DFT results

| Formula | Case | Theory | Remark | min E_seg vs. substitutional solute in bulk NiAl (E_seg < 0: segregation favored) [eV] |
|---|---|---|---|---|
| tin atom replacing nickel at the Σ3 [11̄0](111) symmetric tilt grain boundary in NiAl of CsCl type | one solute atom per 0.57 nm² | r²SCAN | not checked against measurements | -1.37 |